Calculated properties

Al2O3(0001) (α phase, clean surface), ordered monolayer of the thiol C11H25NS (R-SH → RS* + H*, R = 11-aminoundecyl, H* on a surface anion), grafting density 3.41 molecules/nm², 2 per simulation cell | rev-vdW-DF2 | number of gauche dihedrals in the tail chains: 0 per cell | mean number of adsorbate–substrate bonds: 1 per molecule | mean bond length between adsorbate S and surface Al: 2.21 angstrom
bare anatase TiO2(101), ordered monolayer of the sulfonic acid C4H10O3S (R-SO3H → RSO3* + H*, R = butyl, H* on a surface anion), 2.58 molecules per nm², 1 per cell | rev-vdW-DF2 | number of gauche dihedrals in the tail chains: 0 per cell | mean number of adsorbate–substrate bonds: 2 per molecule | mean bond length between adsorbate O and surface Ti: 2.09 angstrom
clean copper (100) surface, ordered monolayer of the carboxylic acid C19H38O2 (R-COOH → RCOO* + ½ H2, R = octadecyl), grafting density 3.94 molecules/nm², 1 per simulation cell | rev-vdW-DF2 | number of gauche dihedrals in the tail chains: 0 per cell | mean number of adsorbate–substrate bonds: 3 per molecule | mean bond length between adsorbate O and surface Cu: 2.07 angstrom
clean monoclinic HfO2(-111), ordered monolayer of the carboxylic acid C5H10O2 (R-COOH → RCOO* + H*, R = butyl, H* on a surface anion), grafting density 4.58 molecules/nm², 2 per simulation cell | rev-vdW-DF2 | number of gauche dihedrals in the tail chains: 0 per cell | mean number of adsorbate–substrate bonds: 1.5 per molecule | mean bond length between adsorbate O and surface Hf: 2.18 angstrom
bare Mo(110), ordered monolayer of the phosphonic acid C11H25O4P (R-PO(OH)2 → RPO3H* + ½ H2, R = 11-hydroxyundecyl), 4.09 molecules per nm², 2 per cell | rev-vdW-DF2 | number of gauche dihedrals in the tail chains: 0 per cell | mean number of adsorbate–substrate bonds: 3 per molecule | mean bond length between adsorbate O and surface Mo: 2.29 angstrom